First-principles data

Task: estimate the harmonic transition-state theory on rev-vdW-DF2 result for cleavage of bromine from surface-bound AlBrI, with AlI and Br both staying adsorbed, on Al3Ti(110) terminated by aluminum (remark: this method missed its lab check on barriers).
Answer: log10(kf/s⁻¹) at 200 °C 8.8, log10(kf/s⁻¹) at 300 °C 9.5, log10(kf/s⁻¹) at 400 °C 9.9 and log10 of the reverse reaction rate per site in s⁻¹ at unit coverages and 300 °C 12.4

Task: estimate the HSE06 ΔSCF on r2SCAN+rVV10 geometries result for an N atom (in C12H33N4Ti; bonded to 2 C and Ti; N-C 1.45 to 1.46 Å, N-Ti 1.98 Å) of reacted Ti(NEtMe)4 (turned into C12H33N4Ti (with H from the slab, on O)) on α-cristobalite SiO2(101) with 4.9 single silanols per nm² (coverage 0.61 per nm²) (remark: not checked against measurements; other products may be lower).
Answer: core-level N 1s binding-energy shift (relative to N bonded to 2 C and Ti in gaseous Ti(NEtMe)4) -0.07 eV

Task: estimate the harmonic transition-state theory on r2SCAN+rVV10//rev-vdW-DF2 result for the reaction TaCp(CO)4* → TaCp(CO)3* + CO* on Si-terminated TaSi2(10-12) (remark: the same calculation in rev-vdW-DF2 missed its lab check on barriers; the surface itself rearranges; no saddle, and the path may rise further).
Answer: log10(kf/s⁻¹) at 200 °C 10.8, log10(kf/s⁻¹) at 300 °C 10.9, log10(kf/s⁻¹) at 400 °C 11.0 and log10 of the reverse reaction rate per site in s⁻¹ at unit coverages and 300 °C -4.8

Task: estimate the r2SCAN ΔSCF result for Sc_Zn in B4 OZn (charge +1, atom: O with 1 Sc at 2.00 Å and 3 Zn at 2.02 Å, 2.0 Å from the defect) (remark: such values missed their lab check).
Answer: O 1s BE shift vs. pristine crystal 0.69 eV, initial-state component of the oxygen 1s XPS chemical shift, referenced to the defect-free host 0.67 eV and ΔEB(O 1s) due to final-state effects (vs. the pristine host) 0.02 eV

Task: estimate the PBEsol ΔSCF on r2SCAN+rVV10 geometries result for a C atom (bonded to H, C and N; 2.2 Å above the adsorbate-free surface's top heavy atom) of intact adsorbed imidazole on amorphous Al2O3 surface with OH at an areal density of 7.2 nm⁻² (coverage 0.90 per nm²) (remark: one small patch, and a learned potential made the glass; the surface is metastable, as it has a lower form).
Answer: C 1s XPS peak position on a binding-energy scale zeroed at the adsorbate-free surface's vacuum level and calibrated with one measured line 291.90 eV

Q: What does HSE06 on r2SCAN+rVV10 geometries give for an isolated slab with 6 metal-atom layers built from bulk P42/nmc Hf0.5Zr0.5O2 in the (001) orientation (indexed on a 3.6 × 3.6 × 5.2 Å cell, Hf and Zr in alternate planes, with 2 NH3 taken up on each face per 26 Å² cell) (remark: not checked against measurements; it may have no barrier to the lower form; sensitive to the arrangement of H; only metastable; the k-mesh can miss a band edge)?
A: The electron affinity measured from the bulk EC to the mean of the two surface vacuum levels is -0.61 eV.

Q: What does DFT-PBEsol give for the Σ73 (981)[-111] symmetric tilt grain boundary in bcc W (remark: not checked against measurements)?
A: The interfacial work of separation is 5.50 J m-2.

Q: What does B2GP-PLYP-D3(BJ)//ωB97X-D3(BJ) give for the gas-phase dissociative ionization e⁻ + BCl(NEt2) → BCl + NEt2⁺ (rearranged) + 2 e⁻ (remark: not checked against measurements)?
A: The 0 K thermochemical limit for the reaction is 8.83 eV.

Task: estimate the DFT-r2SCAN result for a Zn atom (bonded to 4 O; 3.45 Å from the defect) at interstitial H (charge +1; as a hydroxyl; nearest metals Zn at 2.4 Å, Zn at 2.6 Å, Zn at 2.6 Å, In at 2.7 Å and In at 2.8 Å) in amorphous InZnO_x (In/Zn = 1/2) (remark: such values missed their lab check; a learned potential made the glass).
Answer: zinc-67 quadrupolar coupling C_Q 22.0 MHz and ηQ 0.62

Task: estimate the ωB97M-V/SMD//B3LYP-D4 result for the oxidation of Si(GeH3)2(OH)-H (a cluster analogue of SiGe) at its Si-H bond by ethaneperoxoic acid in aqueous media (3 further explicit waters, etchant at 1 mol/L, multistep oxidation) (remark: this method missed its lab check).
Answer: contribution of the gas-phase electronic energy to Δ‡G at T = 25 °C 71.1 kJ mol⁻¹, implicit solvation contribution to the free energy barrier at 25 °C -23.1 kJ mol⁻¹, zero-point vibrational energy (ZPVE) contribution to the Gibbs energy of activation at 25 °C -0.5 kJ mol⁻¹, thermal contribution to the activation enthalpy (excluding zero-point energy) at 25 °C 1.0 kJ mol⁻¹ and −TΔ‡S (25 °C) 53.1 kJ mol⁻¹

Q: What does rev-vdW-DF2 give for Al(Me-amd)I adsorbed on Al/Ir-terminated IrAl(110) (Me-amd: N,N'-dimethylacetamidinate) (remark: some starts fell apart, so it may be short-lived)?
A: The shortest interfacial Al–Ir bond, adsorbate Al to surface Ir is 2.38 Å, the nearest-neighbor distance from adsorbate Al to surface Al is 3.16 Å, the shortest interfacial I–Ir bond, adsorbate I to surface Ir is 2.80 Å, the Al–N bond length in the adsorbate is 1.92 Å, the d_max(C-N) within the adsorbate is 1.45 Å and the Al–C bond length in the adsorbate is 2.33 Å.

Q: What does transition-state theory on HSE06-D3(BJ)//r2SCAN+rVV10 give for the reaction [C4H9S]* + HfI4 → I* + [C4H9S]HfI3 at a full inhibitor layer of butanethiol (bound by BuSH + OH* → C4H9S* + H2O; 3.3 per nm²) on amorphous HfO2 with 6.7 OH per nm² (1.19 nm² cell, gas at 10 Pa) (remark: not checked against measurements; from a constrained structure, not a true saddle; in the adsorbed product the ligand only bridges to the surface; one patch of a glass that a learned potential made; with estimated vibrations)?
A: The log10 of net reaction events per site per second at 150 °C, disregarding competing reactions is 1.5, the log10 of net reaction events per site per second at 250 °C, disregarding competing reactions is 3.9 and the log10 of net reaction events per site per second at 350 °C, disregarding competing reactions is 3.9.

Q: What does r2SCAN+rVV10 give for the band of the bend of SiH bonded to three Si (16 modes per cell) on H-terminated Si(100)-(2×1) (one H per dimer atom) (1.2 nm² cell) (remark: not checked against measurements; this method's intensities are noisy on Si and Ge, and weak ones by twofold or more)?
A: The absolute IR intensity A per cell (E-field perpendicular to the surface) is 1.7 km/mol.

Task: estimate the B2GP-PLYP-D3(BJ)//ωB97X-D3(BJ) result for the gas-phase dissociative ionization e⁻ + RuCpMe(CO) → RuCp(CO)⁺ + CH3 + 2 e⁻ (remark: not checked against measurements).
Answer: 0 K thermochemical limit for the reaction 8.97 eV

Task: estimate the r2SCAN + one-dimensional multiphonon theory with HSE06 coupling result for W_In in GaInO4Zn in P2/m, no. 10 (with its cations ordered, on the In site with 6 O neighbours at a mean 2.19 Å, net spin 1 μB at charge +2 and 2 μB at charge +1) (remark: one charge would lose its carrier to a band; from an extrapolated curve; other routes probably dominate; such values missed their lab check badly, and real capture can be far faster).
Answer: σn (direct multiphonon, 300 K, q = +2) 7.5e-18 cm²

Q: What does HSE06 on r2SCAN geometries give for an O vacancy holding two H (charge +1; as two H on metals; the missing O was bonded to 4 Zn; nearest metals Zn at 1.8 Å, Zn at 1.9 Å, Zn at 2.3 Å, Zn at 2.4 Å and Zn at 3.1 Å) in amorphous InZnO_x (In/Zn = 1/5) (remark: not checked against measurements; a learned potential made the glass; the structure isn't a minimum in HSE06; this form is never the stable one in HSE06)?
A: The standard deviation σ of the entire In, Ga and H hyperfine pattern in ESR is 12.4 mT, the RMS field spread σB of the whole In, Ga and H EPR hyperfine pattern about its center of gravity (largest single-nucleus contribution excluded) is 5.4 mT and the participation ratio (PR) of the spin density as a fraction of a roughly 150-atom cell is 0.057.